At the r2SCAN ΔSCF level, an O atom (neighbours In at 2.08 Å (which has 4 O), In at 2.10 Å (5 O), In at 2.23 Å (5 O), In at 2.56 Å (6 O)) in amorphous InGaZnO4 of low density (4.75 g/cm³) (defect-free, quenched sample 1) (remark: not checked against measurements; a learned potential made the glass) shows an O 1s XPS binding energy shift vs. the mean over O atoms in the defect-free film of -0.06 eV.